{"compound": "tetragonal CuMnTeO₆", "space_group": "P4₂nm, no. 102", "system": "300 K", "method": "r2SCAN+U", "frequency ω at which the normalized cumulative κ_L reaches 50% [1/cm]": 96, "frequency ω at which the normalized cumulative κ_L reaches 90% [1/cm]": 224}
{"compound": "monoclinic Na₂BeGeO₄", "space_group": "P2₁/c, no. 14", "method": "r²SCAN", "enthalpy of formation [eV/atom]": -2.2}